Calculated properties

formula, space group, case, measured, theory, remark, electron effective mass [m_e]
CsCl-type thallium monobromide, "Pm-3m, No. 221", -, "electron mass = 0.5 m_e (cubic, polaron)", optB86b-vdW, -, 0.20
Hf3Si3N8, "Imm2, No. 44", at 16 gigapascals, -, r²SCAN, doubtful, 0.62
β-NaFeO2-type magnesium silicon nitride, -, lattice parameters set to MnSiN2 values, -, mBJ, -, 0.39
ordered Mg0.25Cd0.5Zn0.25S, "P3m1, No. 156", -, -, PBEsol, -, 0.17